Compound  System  Method  Remark  Relative weight of the specified vibration in the band [%]
α-cristobalite SiO2(101) with 4.9 single silanols per nm²  band of the torsion of OH bonded to Hf (one mode per cell) at the reacting site after the step Hf-O-H* + SiH3(NiPr2) → Hf-O-SiH3* + HNiPr2 (earlier: HfCl4 binds at O-H and loses Cl as HCl, then H2O replaces the grafted group's Cl with OH, releasing HCl (three times)), 1.6 nm² cell  r2SCAN+rVV10  the product may have lower forms; less sure, as it couples to atoms that were held  75
otherwise hydrogen-covered silicon (110) face  band of the rock of SiH2 bonded to Cl and Si (mixed with the motion of the slab's own bonds; one mode per cell) at the reacting site before the step SiH2Cl* → SiH* + HCl(g) (at two bonded surface atoms (Si-SiH2Cl and Si-H)), 1.3 nm² supercell  r2SCAN+rVV10  -  67